Calculated properties

Calculations on a slab model of the monoclinic ZrO2 (011) surface (P21/c, free-standing, 8 cation layers) (biaxially strained by +3%, no adsorbates) with HSE06 on r2SCAN+rVV10 geometries (remark: not checked against measurements) yield a γ_surf (mean of both faces, relative to the equally strained crystal) of 1.35 J m⁻², a total energy referenced to the zero-strain bulk monoclinic phase (space group P21/c) of 477.0 meV per cation, a ΔE_bulk of the parent crystal at the same strain vs. the strain-free m-phase (P21/c) of 53.0 meV per cation and a vacuum-level difference ΔE_vac between the two sides (absolute value) of 0.00 eV.
Calculations on an O atom (bonded to 1 In and 2 Zn; 3.26 Å from the defect) at an O vacancy holding one H (charge +1; as H on metal; the missing O was bonded to 1 In, 1 Ga and 1 Zn; nearest metals Zn at 1.8 Å, Ga at 2.2 Å, In at 2.2 Å, Ga at 3.2 Å and Zn at 3.7 Å) in amorphous InGaZnO4 of low density (4.75 g/cm³) with r²SCAN (remark: not checked against measurements; a learned potential made the glass; without the cell's charged background, about 0.2 eV higher per unit of positive charge; with the core hole its sign may differ) yield an initial-state O 1s core-level shift (CLS) from the mean O binding energy in the defect-free film of -0.36 eV and an initial-state chemical shift of the O 1s XPS binding energy from the same atom's defect-free value of 0.27 eV.
With LAK + Landauer transport, we obtain for the asymmetric 48.6° grain boundary (2 -5 0)/(-14 -1 8) (Σ87) in fcc Ir (remark: the same calculation in r2SCAN missed its lab check) an ASR (area-specific resistance) of 0.663 fΩ m², a mean probability of electron backscattering into the (2 -5 0) grain for incidence from that grain of 57.3 %, a mean probability of electron backscattering into the (-14 -1 8) grain for incidence from that grain of 57.1 % and a Landauer–Büttiker conductance per unit area of 0.8630 ×10¹⁵ S/m².
Calculations on the reaction cyclo[CH2CH2CH2CH2CH2]* → cyclo[CH2CH2CH2CH2CH]* + H* on Si-terminated tetragonal MoSi2(112) with harmonic transition-state theory on rev-vdW-DF2 (remark: this method missed its lab check on barriers) yield a log10 of the rate constant of the forward reaction in s⁻¹ at 200 °C of -0.1, a log10 of the rate constant of the forward reaction in s⁻¹ at 300 °C of 2.0, a log10 of the rate constant of the forward reaction in s⁻¹ at 400 °C of 3.5, a log10 k_b (s⁻¹ per site, unit coverages) at 300 °C of -4.5 and a log10 of the reactive sticking probability at 300 °C of -10.3.
Calculations on CuAuSn (space group I4/mmm) (r2SCAN lattice parameters and atomic positions) with PBEsol + Boltzmann transport with a constant mean free path (remark: the same calculation in r2SCAN missed its lab check) yield an apparent charge-carrier density from the modulus of the mean Hall constant at 295 K of 18.6 ×10²² cm⁻³ and a Hall mobility per nm of mean free path at 295 K of 0.310 cm²/Vs.
Calculations on bulk diffusion of Ga in fcc Au with RPBE (remark: the same calculation in r2SCAN missed its lab check) yield a substitutional gallium energy relative to the most stable gallium state there of 0.00 eV and a relative energy of the substitutional Ga–vacancy pair on Au sites, referenced to the most stable Ga state there of 0.24 eV.
With PBE0-D3(BJ)//ωB97X-D3(BJ), we obtain for the gas-phase dissociative electron attachment e⁻ + CoI(CO) → CoI⁻ + CO (remark: not checked against measurements; a ground state's spin is unsure) a thermochemical reaction threshold ΔE(0 K) of 0.35 eV.
With rev-vdW-DF2, we obtain for SiH3N(CH3)2(ads) → N(CH3)2(ads) + SiH3(ads) on RhSi(011) with Si termination, MnP structure type, axes b < a < c (remark: it probably has a faster way to split) a N–Si distance in the transition state, breaking bond of 2.23 Å, an abs(ν_imag) at the TS, rigid slab of 209 cm-1, a net Bader charge of the adsorbate at the transition state of -0.37 e and a ZPE(TS) − ZPE(reactant state) of -0.03 eV.
With ωB97X-D3(BJ), we obtain for gaseous [TaF5]2 (name: tantalum pentafluoride dimer) an energy of zero-point vibrations of 0.656 eV.
Calculations on the reaction OH* + tBuCOOH → O2CtBu* + H2O (tBuCOOH = pivalic acid) on amorphous Al2O3 with 7.2 OH per 100 Å² of surface (surface cell area 1.11 nm²) with r2SCAN+rVV10 (remark: one patch of a glass that a learned potential made; other bonds change too; the slab has a lower form) yield a newly formed Al-O bond length in the product of 1.84 Å.
Calculations on the surface step Si2H6* + Cl* → SiH3SiH2* + HCl* on an Rh(111) slab carrying 6.0 preadsorbed Cl atoms per nm² (supercell area of 1.01 nm²) with harmonic transition-state theory on r2SCAN+rVV10//rev-vdW-DF2 (remark: the same calculation in rev-vdW-DF2 missed its lab check on clean surfaces' barriers; it may split as it lands; the path may rise further; only an estimate, as no saddle converged; the slab's lower magnetic state isn't used) yield a log10 of the forward rate coefficient in s⁻¹ per surface site at 200 °C, for unit coverages of the reactants of 8.6, a log10 of the forward rate coefficient in s⁻¹ per surface site at 300 °C, for unit coverages of the reactants of 9.1 and a log10 of the forward rate coefficient in s⁻¹ per surface site at 400 °C, for unit coverages of the reactants of 9.4.
Calculations on a SrMoO3/t-BaTiO3 (P4mm)/SrMoO3 (001) junction with SrO-terminated electrodes at zero bias (short circuit) (TiO2-terminated film of 17 cation planes, cubic perovskite SrMoO3 electrodes coherently strained to the film, sharp interfaces, monodomain) with LDA on r2SCAN+rVV10 geometries (remark: not checked against measurements; carriers spilled into the film in r2SCAN+rVV10, so barriers and fields reflect a pinned band edge, not the interface) yield an out-of-plane electric field E_film (negative if opposed to the polarization P) of -1.3 MV/cm.